## CaW4Ru45Os6 [P-6m2]
DFT (r2SCAN) results
bulk modulus B_0: 327 GPa